Calculated properties

Calculations on the (0001) face of SrNi2Ge [P6_3/mmc, No. 194] (spin-restricted) with PBEsol yield a surface energy of 1.02 J m⁻².
Calculations on the (1 1 1) face of Zr2RhAu3 [P4mm, No. 99] with r²SCAN yield a surface energy of 1.51 J m⁻².
With r²SCAN, we obtain for the (1 0 1) face of Zr3Sn [I-4, No. 82] a surface energy of 1.60 J m⁻².
With r²SCAN, we obtain for the (1 1 3) face of MgAg6Al3 [P2_1/m, No. 11] a surface energy of 0.85 J m⁻².
With r²SCAN, we obtain for the (11-23) face of NdGa3(BO3)4 [R32, No. 155] a surface energy of 1.14 J m⁻².
Calculations on the (1 1 1) face of Cr3GaN [P-4m2, No. 115] with r²SCAN yield a surface energy of 1.79 J m⁻².
With r²SCAN, we obtain for the (001) surface of Sr2La2MgTi3O12 [P1] a surface energy of 1.29 J m⁻².
Calculations on the (1 0 0) face of HfPd4Au4 [I4/mmm, No. 139] with RPBE yield a surface energy of 0.98 J m⁻².